First-principles data

| crystal | symmetry | system | functional | remark | result |
|---|---|---|---|---|---|
| Au<sub>2</sub>AgPt<sub>3</sub>Mg<sub>6</sub>Ba<sub>3</sub> | Fmm2 | - | MACE-MPA-0 (machine-learned potential) | - | volume 25 Å³/atom |
| HgCu<sub>2</sub>GeSe<sub>2</sub>Te<sub>2</sub> (110) surface | Fmm2 | d<sub>slab</sub> = 14.9 Å | vdW-DF3-opt2 | doubtful: it includes the strain energy of another functional's geometry | surface energy 0.5 J/m2 |